Simulation summary

Calculations on MnBa2I6 in P21/c with r2SCAN+U+rVV10 yield an incompressibility of 21 GPa.